{"formula": "tetragonal IrCo", "sg": "I4₁/amd", "xc": "PBEsol", "remark": "without LO-TO splitting", "highest zone-center phonon frequency [cm-1]": 245}
{"formula": "tetragonal SrLa₅In₄", "sg": "P4/mmm", "xc": "PBEsol", "remark": "without LO-TO splitting", "highest zone-center phonon frequency [cm-1]": 114}
{"formula": "Ta6VFe", "sg": "I4/mmm", "xc": "PBEsol", "remark": "without LO-TO splitting", "highest zone-center phonon frequency [cm-1]": 265}
{"formula": "monoclinic YScTe₃", "sg": "P2₁/m", "xc": "PET-OMAD-S (machine-learned potential)", "remark": "without LO-TO splitting", "highest zone-center phonon frequency [cm-1]": 256}
{"formula": "rhombohedral ordered Cd₀.₅Hg₀.₅S₀.₂₅Te₀.₇₅", "sg": "R3m", "xc": "PBEsol", "remark": "without LO-TO splitting", "highest zone-center phonon frequency [cm-1]": 261}
{"formula": "monoclinic Fe₂Pt₂PdNi", "sg": "Cm", "xc": "EAM (force field)", "remark": "without LO-TO splitting", "highest zone-center phonon frequency [cm-1]": 251}
{"formula": "Au8Ag", "sg": "I4/mmm", "xc": "EAM (force field)", "remark": "without LO-TO splitting", "highest zone-center phonon frequency [cm-1]": 135}
{"formula": "tetragonal ordered AuBr₀.₅I₀.₅", "sg": "P4₂cm", "xc": "rVV10", "remark": "without LO-TO splitting", "highest zone-center phonon frequency [cm-1]": 210}
{"formula": "Ta2WN3", "sg": "P-6m2", "xc": "PET-OMat-S (machine-learned potential)", "remark": "without LO-TO splitting", "highest zone-center phonon frequency [cm-1]": 589}
{"formula": "monoclinic ordered InGa₀.₅Al₀.₅S₃", "sg": "C2/c", "xc": "PET-OMAD-S (machine-learned potential)", "remark": "without LO-TO splitting", "highest zone-center phonon frequency [cm-1]": 474}
{"formula": "monoclinic IrNiO₄", "sg": "P2/c", "xc": "PBEsol", "remark": "doubtful; without LO-TO splitting", "highest zone-center phonon frequency [cm-1]": 692}
{"formula": "Y4AgZn", "sg": "P4/mmm", "xc": "PET-OMAD-S (machine-learned potential)", "remark": "without LO-TO splitting", "highest zone-center phonon frequency [cm-1]": 143}